We ran HSE06 on In5Al3As4Sb4 (R3m, No. 160) and found that its theoretical energy separation between the highest filled and lowest empty states is 0.122 eV.
When a (100) slab of RuRh3 (I4/mmm, No. 139) (5.7 Å film) is calculated with r²SCAN-L, the surface energy is 2.54 J m⁻².
When the (100) surface of BeZnSn2As4 (I-4) (5.7 Å film) is calculated with PBEsol, the ionization potential (IP) is 4.60 eV.
When a (100) slab of Co3Si (about 8 Å thick, with Ni for the outermost Co) is calculated with PBEsol, the theoretical bandgap energy is 0.00 eV.
We ran HSE12s on Zr3V2C5 (R-3m, No. 166) and found that its density of states N(E) averaged over approximately EF ± 0.4 eV is 0.247 states/eV per atom.
We ran GAM on HfTa2Nb5N8 (P1, No. 1) and found that its density of states N(E) averaged over approximately EF ± 0.4 eV is 0.261 states/eV per atom.
We ran HSE03 on a (100) slab of Ba4AsBr5 (Immm, No. 71) (9.7 Å film) and found that its theoretical bandgap energy is 1.53 eV.
When a Ti_Sc center (next to 2 As, 3 Sb and 1 Te) in Sc4Sb2AsTe (P2/m, No. 10) (1 in 16) is calculated with PBEsol, the density of states N(E) averaged over approximately EF ± 0.4 eV is 0.400 states/eV per atom, the spin polarization P close to the Fermi level is 3.80 %, the total magnetization of the cell is 0.473 Bohr magnetons and the maximum local spin moment is 0.328 Bohr magnetons.
In the lab, AgInS2 (I-42d) shows a band gap of 1.88 eV (chalcopyrite, 300 K, direct). When tetragonal AgInS2 is calculated with DSH, the theoretical largest eigenvalue gap in the neighborhood of the Fermi level is 1.946 eV and the theoretical energy separation between the highest filled and lowest empty states is 1.946 eV.
When BaAg2GeSe2S2 (Fmm2, No. 42) is calculated with SevenNet-l3i5 (machine-learned potential), the atomic volume is 26.2 Å³ per atom.
We ran EV93 on a (11-20) slab of Pb2CdSTe2 (P-3m1, No. 164) (10.8 Å film) and found that its electron affinity is 3.12 eV.
We ran optB88-vdW on CrIr5 (P4/mmm) and found that its density of states N(E) averaged over approximately EF ± 0.2 eV is 0.934 states/eV per atom.